Formula, System, Method, Remark, Mean cation Bader charge in cation plane 25 [e]
a shorted capacitor of tetragonal (P4mm) BaTiO3 (001) between Pt(001) electrodes, "25 cation planes thick, ending in TiO2, fcc Pt strained to fit the film, abrupt single-domain model, planes counted from the interface that the polarization points away from", r2SCAN+rVV10, not checked against measurements, 2.12